PBEsol run on Ru3Co3Ni (R3m) finished: unit-cell edge length a = 2.584 Å, unit cell dimension c = 43.05 Å, calculated density = 10.78 g cm⁻³, mean NN distance = 2.493 Å, minimum distance from Co to its nearest neighbors = 2.425 Å, maximum distance from Co to its first-shell neighbors = 2.584 Å
LDA run on KLaZr2O6 (Amm2) finished: CBM effective mass = 0.67 m_0
PBE run on Cd3MnAs2I2 (P3m1), +1% uniaxial strain along [1-100] finished: net magnetization = 0.62 μ_B/atom
r2SCAN run on tetragonal HfWZn6 (P4/mmm, no. 123) finished: density of states within about 0.2 eV of the Fermi energy = 0.263 states/eV per atom
r2SCAN run on Ti2TaPd3Ge3 (Amm2), +1.5% biaxial strain in the (100) plane finished: unit-cell edge length a = 3.700 Å, b = 11.51 Å, unit cell dimension c = 6.690 Å, calculated density = 9.486 g cm⁻³, mean NN distance = 2.570 Å, minimum distance from Pd to its nearest neighbors = 2.472 Å
PBE run on tetragonal ZrTi3O8 (P-4m2, no. 115), (001) in-plane biaxial strain of +1.2% finished: strain energy per atom = 2.714 meV atom⁻¹, mean in-plane normal stress in the tension-positive convention = 3.071 GPa
PBEsol run on hexagonal Ta2Nb3N5 (P-6m2, no. 187) finished: volume per atom = 10.6 Å3/atom
PBEsol run on In4AlP5 (R3m), -1% uniaxial strain along [0001] finished: CBM effective mass = 0.08 m_0
r2SCAN run on orthorhombic GeSiO4 (Cmmm, no. 65), (001) biaxial strain, ε_∥ = +1.6%, ε_⊥ = 0 finished: strain energy per atom = 6.934 meV atom⁻¹, mean in-plane normal stress in the tension-positive convention = 8.789 GPa
PBE+D2 run on rhombohedral TiRuO3 (R3c, no. 161) finished: computed VBM–CBM gap = 0.48 eV
PBE run on NiAgIn4 (I422), +1% biaxial strain in the (001) plane, other dimensions held finished: computed VBM–CBM gap = 0.00 eV
rev-vdW-DF2 run on monoclinic AgCuIn (Cm, no. 8) finished: density of states within about 0.4 eV of the Fermi energy = 0.232 states/eV per atom